First-principles data

The reaction [C2H3O2]* + HfCp2Cl2 → Cl* + [C2H3O2]Hf(C5H5)2Cl (HfCp2Cl2 = dichlorobis(cyclopentadienyl)hafnium) at a full inhibitor layer of acetic acid (bound by AcOH + OH* → C2H3O2* + H2O; 3.4 per nm²), less one molecule per cell, on amorphous SiO2 with 4.1×10¹⁴ OH/cm² (1.45 nm² supercell, gas pressure 10 Pa) was studied in transition-state theory on rev-vdW-DF2//r2SCAN+rVV10 (remark: not checked against measurements; one patch of a glass that a learned potential made; the slab has a lower form; with estimated vibrations), where its log10 of the forward rate constant from the adsorbed state (s⁻¹) at 250 °C equals -10.5.